First-principles data

Within TPSS, ReW₂O₉ [P3̄m1] is found to have a density of states within about 0.4 eV of the Fermi level of 0.140 states/eV per atom.
A neutral S-site vacancy in a sheet of titanium disulfide (cell size N_atoms = 48) was studied in PBE (remark: doubtful: the moment doesn't fit the electron count, so bands are partly filled on this k-mesh), where its net spin moment of the cell equals 0.835 μB and its largest spin moment on one atom equals 0.061 μB.
Within r²SCAN, a neutral O interstitial in TaB [Fm-3m] (32-atom cell, Ta-rich) is found to have a defect formation energy of 1.40 eV.
Within rev-vdW-DF2, the (110) surface of chalcopyrite MgSiN2 [I-42d] (4.9 Å film) is found to have an electron affinity of 3.34 eV.
η2-AlCu was studied in LDA, where its lattice constant a equals 11.85 Å, its lattice constant b equals 4.026 Å, its lattice constant c equals 6.781 Å and its β of the conventional cell equals 124.9 °.
Ga-site Si (site 2 of 3) in a sheet of gallium telluride (doped with 8.33% silicon) was studied in PBEsol, where its height between the outermost atoms equals 5.451 Å, its mean distance from the doped site to its 4 nearest neighbours equals 2.567 Å and its change in area per atom equals 1.291 %.
YTaBr₅Cl₃ [P1] was studied in PET-OMat-S+D3(BJ) (machine-learned potential), where its energy of formation equals -1.70 eV per atom.
Hf4AgZnGa6 [C2/m] was studied in PBE, where its volume equals 17.4 Å³ per atom.
Within optB88-vdW, an isolated sheet of tungsten sulfoselenide [P3̄m1] (2 ML) is found to have an ionization potential of 5.75 eV.
Within r²SCAN, a (101̄0) slab of In₅GaN₆ [P31m] (5.2 Å thick layer) is found to have an ionization potential of 5.13 eV.
Within PBEsol, Sc₂AlInN₄ [Pmm2] (remark: doubtful: the cell and its end members may not have kept one structure) is found to have an energy of mixing from ScInN2 and ScAlN2 in the Pmmn structure of 63.83 meV/atom.
HfZrTi2Nb2N6 [C2] was studied in LDA (remark: doubtful: it includes the strain energy of another functional's geometry), where its energy of mixing from ZrTiNbN3 and HfTiNbN3 in the Imm2 structure equals 0.187 meV/atom.
A (110) slab of B2 ScAg (12.2 Å thick layer) was studied in LDA (remark: doubtful: it includes the strain energy of another functional's geometry), where its surface energy equals 1.32 J/m².
Within PBE0@PBE, an isolated sheet of germanium phosphide [C2/m] (1 monolayer) is found to have an electron affinity of 3.30 eV.
A neutral F-site vacancy (site 2 of 4) in TlBiF₄ [P2₁] (cell size N_atoms = 24) was studied in PBE, where its mean outward shift of the defect site's first shell of neighbours equals -0.123 Å and its largest shift of a host atom equals 0.492 Å.
Within LDA, a (010) slab of γ-aluminum hydride (11.0 Å thick layer) is found to have an electron affinity of 3.67 eV.
Within PBEsol+D3(BJ), HgZnF₄ [Cmmm] is found to have a volume of 13.9 Å³ per atom.
Within RPBE+D3, the (11-20) surface of MgCdSSe [P3m1] (10.4 Å film) (remark: doubtful: it includes the strain energy of another functional's geometry) is found to have a surface energy of 0.53 J/m².
A (001) slab of IrGe [Pnma] (12.5 Å thick layer) was studied in r2SCAN+rVV10, where its work function equals 4.77 eV.
Within rSCAN, Ga₅Sb₂P₂As [P1] (remark: doubtful: it includes the strain energy of another functional's geometry) is found to have an energy of mixing from Ga5P4As and Ga5Sb4As in the I-4 structure of 26.88 meV/atom.
A (100) slab of NaZn₂Ga₂ [I4/mmm] (5.9 Å thick layer) was studied in LDA, where its density of states within about 0.2 eV of the Fermi level equals 0.407 states/eV per atom.
Within HSE06, K₄Na₂MnCl₈ [I4/mmm] is found to have a net moment of 0.33 μB per atom.
Within SCAN, the (001) surface of In [Im-3m] (11.5 Å film) is found to have a work function of 3.89 eV. When In (I4/mmm) is measured, the work function is 4 eV.
HfTiSi [Cmcm] was studied in r²SCAN, where its density of states within about 0.2 eV of the Fermi level equals 1.153 states/eV per atom.
A (100) slab of Ti₃MoN₂ [Imm2] (8.2 Å thick layer) was studied in PBE, where its density of states within about 0.2 eV of the Fermi level equals 0.739 states/eV per atom.
Within PET-OMat-S (machine-learned potential), Co₄HfZrSi₄ [P4/mmm] is found to have an elastic constant C44 of 103.8 GPa.
A (100) slab of CoCuSi₂ [Pmn2₁] (12.0 Å thick layer) was studied in LDA, where its work function equals 4.95 eV.
A neutral Ga-site vacancy (site 3 of 3) in In₃Ga₅As₈ [Amm2] (cell size N_atoms = 32) was studied in LDA, where its mean outward shift of the defect site's first shell of neighbours equals -0.279 Å and its largest shift of a host atom equals 0.346 Å.
The neutral Sb self-interstitial in Ga₂AlP₂Sb [P3m1] (24-atom simulation cell, with respect to the elemental phases) was studied in PBEsol (remark: doubtful), where its defect formation energy equals 3.36 eV.
A (100)-oriented film of PdNiGeSi (thickness t ≈ 8 Å (ordered-cell indices)) was studied in PBE, where its lattice constant a equals 5.708 Å, its lattice constant b equals 6.028 Å, its mean distance to the nearest neighbour equals 2.352 Å and its height between the outermost atoms equals 6.829 Å.
Within PBE, Na₄B₂O₅ [C2/c] (remark: doubtful) is found to have a hole mass (harmonic mean over directions) of 7.477 m_e.
A (110) slab of beta-cristobalite silica [I4̄2d] (7.1 Å thick layer) was studied in PBEsol, where its ionization potential equals 8.12 eV. In experiments on SiO2 (amorphous), the ionisation energy is 9.4 eV.